Calculated properties

* MgZn3Se3Te (space group Amm2), -3% biaxial strain in the (001) plane: PET-OMAD-S (machine-learned potential) volume 24 A^3/atom
* CoRuPd2Si2 (space group P-4m2): DFT-PBEsol net magnetization 0.3 μB per atom
* PtSe6Br2 (space group P-1): PBE0 calculated Eg^dir 2.634 eV
* PdNiO2 (space group R-3m): DFT-r2SCAN DOS within ~0.2 eV of EF 0.607 states/eV per atom, ⟨vF⟩ 2.973 10⁵ m/s